Calculated properties

Calculations on koutekite (Cu5As2) with r2SCAN meta-GGA yield an imaginary part of the dielectric constant due to interband transitions at 3 eV of 17 and an imaginary part of the dielectric constant due to interband transitions at 5 eV of 7.9.